First-principles data

1. MgPt3O6 (Cmmm): r2SCAN meta-GGA shear modulus of elasticity 78 GPa, elastic modulus 209 GPa
2. Co2Pt5Cu (I4/mmm): r2SCAN meta-GGA crystal density 17.26 g/cm³, formation energy with respect to competing phases 20 meV/atom, cohesive energy of the solid 5.36 eV/atom, N(EF) 0.87 per eV per atom
3. Ag2PdCl4 (Cmce): r2SCAN+rVV10 heat of formation -0.68 eV/atom
4. Mn2Ru3Sn (P-3m1): r2SCAN meta-GGA heat of formation -0.15 eV/atom
5. ScC8 (P6/mmm): a learned potential, on slabs that it relaxed and DFT didn't weighted surface energy ⟨γ⟩ from the Wulff construction (slabs optimised with an ML potential, not with DFT) 1.30 J m⁻², Wulff area fraction of the main facet family from slabs relaxed with a machine-learning potential but not with DFT 31 %, Wulff shape flatness (MLIP-relaxed slabs, no DFT relaxation) 2.01, elongation of the Wulff construction from slabs optimized with a machine learning interatomic potential but not with DFT 1, sphericity of the equilibrium crystal shape from slabs relaxed with a machine-learning potential rather than DFT 0.88
6. Co8Ge (Pmmn): r2SCAN meta-GGA shear modulus of elasticity 81 GPa, elastic modulus 211 GPa
7. K5In4Br9 (I4/mmm): r2SCAN+rVV10 net spin moment 0.00 μB per atom
8. yttrium hydride oxide (Pnma): r2SCAN meta-GGA crystal density 4.69 g/cm³, formation energy with respect to competing phases -29 meV/atom, cohesive energy of the solid 5.60 eV/atom
9. Si3O6S (P21): r2SCAN meta-GGA crystal density 2.10 g/cm³, formation energy with respect to competing phases 18 meV/atom, cohesive energy of the solid 6.10 eV/atom
10. Mg2Ti3O8 (P4332): HSE06 hybrid DFT calculated smallest valence-to-conduction band separation at the same k-point 5.34 eV, crystal density 3.57 g/cm³, formation energy with respect to competing phases 30 meV/atom
11. ScNi4In (F-43m): r2SCAN meta-GGA shear modulus of elasticity 71 GPa, elastic modulus 185 GPa
12. potassium plumbite (P-1): r2SCAN meta-GGA optical dielectric constant calculated with r2SCAN 3.53